Calculated properties

A Zn atom (bonded to 2 C, and to 2 Al of the surface) of intact adsorbed ZnEt2 on adsorbate-free Al(111) (at a coverage of 0.91/nm²) was studied in r2SCAN+rVV10 (remark: at best metastable, as a reacted form is lower), where its length of the Zn–C bond equals 2.01 angstrom, its adsorbate–surface Zn–Al bond length equals 2.58 angstrom and its z coordinate relative to the highest non-hydrogen atom of the slab without adsorbate equals 2.2 angstrom.
Within r2SCAN+rVV10, a Zn atom (in C2H5Zn; bonded to C, and to As of the surface) of reacted ZnEt2 (split into C2H5Zn (on As) and C2H5 (on Ga)) on clean GaAs(110) slab (at a coverage of 0.74/nm²) (remark: other products may be lower) is found to have a length of the Zn–C bond of 1.95 angstrom, an adsorbate–surface Zn–As bond length of 2.36 angstrom and a z coordinate relative to the highest non-hydrogen atom of the slab without adsorbate of 1.1 angstrom.